mTASK run on Sc₂In₂AlN₅ [R3m] finished: harmonic average of the effective mass of holes over crystal directions = 0.538 m_0
LDA (VWN)+SOC run on Pt₂CdCu [P4/mmm] finished: N(E) within ~0.2 eV of EF = 0.457 states/eV per atom, mean carrier speed at the Fermi energy = 6.245 10⁵ m/s
r2SCAN+rVV10 run on MgCuO₂ [Cmme] finished: average volume per atom = 9.3 Å3/atom
EAM (force field) run on Au [Fm-3m], +1.5% uniaxial strain along [111], other dimensions held finished: energy relative to the unstrained structure = 2.600 meV atom⁻¹, tension-positive uniaxial stress = 3.209 GPa
PBEsol run on MoPd₃ [Pmmn] finished: calculated band gap Eg = 0.00 eV
GAM run on ordered Mg₀.₅Zn₀.₅Se [R3m] finished: bulk elastic modulus = 44 GPa
r²SCAN run on MnPb [P2₁3] finished: N(E) within ~0.2 eV of EF = 0.500 states/eV per atom, spin polarization near the Fermi level = -37.94 %, highest spin moment of any atom = 4.218 μB
WC run on TiIrP [F-43m] finished: calculated minimum direct energy gap = 1.428 eV
HSE06 run on ZrNbN₂ [P4/mmm], under +3.38% shear between [110] and [001] finished: N(E) within ~0.2 eV of EF = 0.370 states/eV per atom, mean carrier speed at the Fermi energy = 9.550 10⁵ m/s, energy relative to the unstrained structure = 5.231 meV atom⁻¹, shear stress τ = 4.313 GPa
HSE06 run on IrRh2 [P-3m1] finished: N(E) within ~0.2 eV of EF = 0.865 states/eV per atom, mean carrier speed at the Fermi energy = 6.870 10⁵ m/s
HISS run on TiMnRhGe [F4̄3m] finished: calculated minimum direct energy gap = 2.093 eV
BEEF-vdW run on Ba₂Zn₄AlGaGe₂ [Amm2] finished: N(E) within ~0.2 eV of EF = 0.374 states/eV per atom